PET-OMAD-S (machine-learned potential) run on K2CdSnI6 [#146] finished: ΔEf = -1.02 eV/atom
HSE06 run on KAgC2 [P42/mmc] (remark: doubtful: two programs disagree under PBEsol) finished: cell length c = 7.603 Å
r²SCAN run on MgAu2Ga [Fm-3m], +1.6% biaxial strain in the (001) plane (remark: doubtful: the k-mesh, or the interpolation on it, may be too coarse) finished: energy relative to the unstrained structure = -1.197 meV atom⁻¹, mean biaxial stress (tension positive) = -0.338 GPa
B3LYP run on lutetium orthoniobate [#13], using the BiNbO4 cell parameters finished: calculated Eg = 5.30 eV
TASK run on CIN [#59], pressurized to 1.5 GPa finished: hole effective mass (harmonic mean over directions) = 1.039 m₀
LDA run on LiNbCoAl [#216] finished: conduction-band effective mass = 0.26 m₀
WC run on Hg2CuTi-type Mn2CoGe finished: density of states within about 0.2 eV of the Fermi energy = 0.833 states/eV per atom, mean Fermi velocity ⟨vF⟩ = 1.229 10⁵ m/s, spin polarization near EF = 97.97 %, largest local magnetic moment (spin contribution) = 2.568 μ_B
r²SCAN run on NaLi2LaBi2 [#164] finished: hole effective mass (harmonic mean over directions) = 0.274 m₀, polycrystalline shear modulus in the Voigt-Reuss-Hill approximation = 29.93 GPa, E_VRH = 70.73 GPa, stiffness matrix element C11 = 82.20 GPa, stiffness matrix element C12 = 15.93 GPa
SevenNet-0 (machine-learned potential) run on AlSe2 [Pa-3] (remark: doubtful: it includes the strain energy of another functional's geometry) finished: ΔEf = -0.43 eV/atom
r²SCAN run on V3WSi2C6 [#156], P3m1 atomic arrangement with 8% mixed pairs finished: total magnetic moment per atom = 0.05 μB/atom
LDA run on ZrScGa4 [#191] finished: density of states within about 0.2 eV of the Fermi energy = 0.269 states/eV per atom
HSE06 run on Pt5Ag [#123], (100) in-plane biaxial strain of +0.8% finished: volume = 15.6 A^3/atom
r²SCAN run on Mg3Cd2HgTe6 [#8] finished: hole effective mass (harmonic mean over directions) = 0.346 m₀
r²SCAN run on BaInSn4 [#71] finished: density ρ = 6.489 g/cm^3, mean distance to the closest neighbouring atom = 3.128 Å, a = 4.555 Å, b = 7.411 Å, cell length c = 11.02 Å, mean bond length between the Ba site and its 14 nearest neighbours = 3.765 Å
MACE-MPA-0 (machine-learned potential) run on MnAl6Ga2 [P-62m] finished: polycrystalline shear modulus in the Voigt-Reuss-Hill approximation = 23.20 GPa, E_VRH = 63.34 GPa, stiffness matrix element C11 = 120.3 GPa, stiffness matrix element C12 = 73.26 GPa, stiffness matrix element C13 = 62.16 GPa, stiffness matrix element C33 = 86.00 GPa
BEEF-vdW run on MgZn6Se5Te2 [#160], +1.6% (0001) biaxial strain, out-of-plane dimension fixed finished: calculated Eg (direct) = 0.374 eV